Simulation summary

clean copper (111) surface, reaction HfCp(NMe2)3 → C11H22HfN3* + H* (by C-H scission; HfCp(NMe2)3 = (cyclopentadienyl)tris(dimethylamido)hafnium) at a full inhibitor layer of methanesulfonic acid (bound by MeSO3H → CH3SO3* + ½ H2; 5.4 per nm²), less one molecule per cell,, 1.48 nm² cell by r2SCAN+rVV10 (remark: an unconfirmed saddle; the inhibitors move aside, over an unknown barrier; the reference layer relaxed to a lower form) → Bader charge of the reacting Cu atom at the transition state 0.08 e, Bader charge of the reacting C atom at the transition state 0.50 e, Bader charge of the reacting H atom at the transition state -0.15 e